Task: estimate the rigid-ion Morse (force field) result for CaIrO3-type magnesium metasilicate (+2% strain along the [010] axis, no transverse cell relaxation).
Answer: total energy per atom referenced to zero strain 4.040 meV per atom and uniaxial stress (+ tensile, − compressive) 7.321 GPa

Task: estimate the LAK result for zinc blende cadmium(II) sulfide in F4̄3m (+1% strain applied along the [001] axis).
Answer: total energy per atom referenced to zero strain 0.158 meV per atom and uniaxial stress (+ tensile, − compressive) 0.242 GPa

Task: estimate the r2SCAN+D4 result for Ga4BAs5 in I-4m2 (+1% uniaxial strain along [100]).
Answer: total energy per atom referenced to zero strain 0.884 meV per atom and uniaxial stress (+ tensile, − compressive) 1.367 GPa

Q: What does r2SCAN+D4 give for tetragonal ordered Mg₀.₂Zn₀.₈Se in I4̄m2 (-4.5% equibiaxial strain in (001))?
A: The total energy per atom referenced to zero strain is 24.31 meV per atom and the average in-plane stress (tensile positive) is -3.930 GPa.

Task: estimate the vdW-DF-cx result for hexagonal boron nitride in P6̄m2 (+1.5% strain applied along the [0001] axis).
Answer: total energy per atom referenced to zero strain 0.298 meV per atom and uniaxial stress (+ tensile, − compressive) 0.701 GPa

Q: What does rVV10 give for monoclinic Hf₂ZrSSe₅ in Cm (+2% equibiaxial strain in (001), other strain components zero)?
A: The total energy per atom referenced to zero strain is 8.350 meV per atom and the average in-plane stress (tensile positive) is 2.525 GPa.

Task: estimate the PET-OMAD-S (machine-learned potential) result for tetragonal ordered CdS₀.₅Se₀.₅ in P4̄m2 (+1.5% equibiaxial strain in (110)).
Answer: total energy per atom referenced to zero strain 1.447 meV per atom and average in-plane stress (tensile positive) 0.598 GPa

Q: What does DFT (LDA) give for zinc(II) oxide (-1% equibiaxial strain in (101̄0))?
A: The total energy per atom referenced to zero strain is 1.357 meV per atom and the average in-plane stress (tensile positive) is -1.870 GPa.

Task: estimate the DFT-PBEsol result for rhombohedral ordered Cd₀.₅Zn₀.₅S₀.₅Se₀.₅ in R3m (-4.5% strain applied along the [0001] axis).
Answer: total energy per atom referenced to zero strain 13.14 meV per atom and uniaxial stress (+ tensile, − compressive) -3.725 GPa

Task: estimate the DFT-PBEsol result for trigonal ordered Cd₀.₅Zn₀.₅Se₀.₅Te₀.₅ in P3m1 (-4.5% equibiaxial strain in (0001), other strain components zero).
Answer: total energy per atom referenced to zero strain 43.10 meV per atom and average in-plane stress (tensile positive) -6.032 GPa

Q: What does DFT-r2SCAN give for tetragonal ordered CsBa₀.₂₅Sr₀.₇₅Bi in I4̄2m (+1.6% equibiaxial strain in (001), other strain components zero)?
A: The total energy per atom referenced to zero strain is 2.433 meV per atom and the average in-plane stress (tensile positive) is 0.453 GPa.

Q: What does GFN1-xTB (tight binding) give for Sn2Ge5Si in P3m1 (+3% uniaxial strain along [0001])?
A: The total energy per atom referenced to zero strain is 6.707 meV per atom and the uniaxial stress (+ tensile, − compressive) is 2.599 GPa.